Nb5Ni in Cmmm / r²SCAN / EFG tensor eigenvalue V_zz for Ni -2.17 ×10²¹ V/m² / η_Q(Ni) 0.18 / Ni quadrupolar coupling magnitude 8.52 MHz / highest nuclear quadrupole resonance frequency of nickel 4.28 MHz
LaCuPBr in R-3m / r²SCAN+rVV10 / EFG tensor eigenvalue V_zz for La 0.98 ×10²¹ V/m² / η_Q(La) 0.00 / La quadrupolar coupling magnitude 4.88 MHz / highest nuclear quadrupole resonance frequency of lanthanum 1.05 MHz / EFG tensor eigenvalue V_zz for Cu 1.11 ×10²¹ V/m² / η_Q(Cu) 0.00
La8Co2Rh3 in C2/m / r²SCAN / EFG tensor eigenvalue V_zz for Co -4.42 ×10²¹ V/m² / η_Q(Co) 0.97 / Co quadrupolar coupling magnitude 44.9 MHz / highest nuclear quadrupole resonance frequency of cobalt 8.64 MHz
SrCaCuGeSi2 in Fmmm / r²SCAN / EFG tensor eigenvalue V_zz for Sr -0.54 ×10²¹ V/m² / η_Q(Sr) 0.24 / Sr quadrupolar coupling magnitude 3.98 MHz / highest nuclear quadrupole resonance frequency of strontium 0.660 MHz / EFG tensor eigenvalue V_zz for Ca 0.29 ×10²¹ V/m² / η_Q(Ca) 0.74